Calculated properties

We ran the study of a defect (r2SCAN, against HSE06's band edges) on O_{i} in wurtzite-stannite Cu2CdSiS4 and found that its E_form (mid-gap Fermi level, growth conditions favoring the defect) is 3.10 eV and its interstitial formation energy at mid-gap (elemental reference) is -0.70 eV. When interstitial Co in Ag3PS4 (Pmn21) is calculated with the study of a defect (r2SCAN, against HSE06's band edges), the E_form (mid-gap Fermi level, growth conditions favoring the defect) is 2.06 eV and the interstitial formation energy at mid-gap (elemental reference) is 1.17 eV. When As_{S} in beta-CuSCN (P63mc, No. 186) is calculated with the study of a defect (r2SCAN, against HSE06's band edges), the E_form (mid-gap Fermi level, growth conditions favoring the defect) is 0.95 eV. When N_{i} in As2 Bi4 Se3 (P-3m1, No. 164) is calculated with the study of a defect (r2SCAN+rVV10, against HSE06's band edges), the E_form (mid-gap Fermi level, growth conditions favoring the defect) is 3.20 eV and the interstitial formation energy at mid-gap (elemental reference) is 2.17 eV.